{"formula": "Sc-doped orthorhombic Pbcn HfO2 with 6.25% of cation sites doped and charge-compensating O vacancies on 1.56% of O sites", "case": "clamped to the polar phase's (001) plane at -2% biaxial strain, in its own lowest orientation, one quasi-random Hf30Sc2O63 cell", "xc": "r2SCAN+rVV10", "average QTAIM atomic charge of Sc [e]": 2.12, "average QTAIM atomic charge of Hf [e]": 2.73, "average QTAIM atomic charge of O [e]": -1.37}
{"formula": "tetragonal (P42/nmc) phase of ZrO2 with cation-site Sc on 6.25% of cation sites and anion-site Cl on 3.12% of anion sites", "case": "stress-free, one quasi-random Zr30Sc2O62Cl2 cell", "xc": "r2SCAN+rVV10", "remark": "the tetragonal cell is distorted, and is tetragonal only on average", "average QTAIM atomic charge of Sc [e]": 2.08, "average QTAIM atomic charge of Zr [e]": 2.69, "average QTAIM atomic charge of O [e]": -1.34, "average QTAIM atomic charge of Cl [e]": -0.69}